Task: estimate the hybrid DFT (HSE06) result for chalcopyrite BeSiP2.
Answer: theoretical minimum direct band gap 1.85 eV and mass per unit volume 2.48 g/cm3

Task: estimate the hybrid DFT (HSE06) result for KBa2Ta3O10 (I4mm, #107).
Answer: theoretical minimum direct band gap 3.96 eV

Task: estimate the r²SCAN+rVV10 result for Cd2Mn3O8 (C2/m, #12).
Answer: net magnetic moment μ 0.00 μB per atom

Task: estimate the DFT-PBE result for MgNiGa2 (Cmcm, #63).
Answer: mass per unit volume 5.83 g/cm3, energy relative to the most stable decomposition products -27 meV per atom, energy of cohesion 3.21 eV atom⁻¹ and density of states at the Fermi energy 0.36 per eV per atom